DFT results

| formula | system | method | remark | BE(W 4f7/2) relative to the Fermi edge with single-line experimental calibration [eV] | XPS chemical shift of W 4f7/2 from the substrate component [eV] |
|---|---|---|---|---|---|
| adsorbate-free W (110) facet | surface W atom (bonded to 10 W, and to C and Co of the adsorbate; level with the adsorbate-free surface's top heavy atom) beside the adsorbed product of the step Co(C5H5)(CO)* → Co(C5H5)* + CO* (earlier: CoCp(CO)2 dissociates at its bond to CO), surface coverage 0.88 nm⁻² | RPBE ΔSCF on r²SCAN+rVV10 geometries | its lab check passed, but had no case like this; the product may have lower forms | 31.29 | -0.10 |